Crystal  Case  Theory  Remark  Segregation energy from the film's middle (negative if favorable) [eV per Ce]
M-phase (P21/c) Hf0.5Zr0.5O2 (-111) film with 6 layers of metal ions and vacuum on both sides  Hf and Zr in alternate planes, bare, doped with 1 Ce for Hf per 44 Å² cell, dopants in the outermost cation layer  LDA on r2SCAN+rVV10 geometries  the same calculation in r2SCAN+rVV10 missed its lab check  -1.009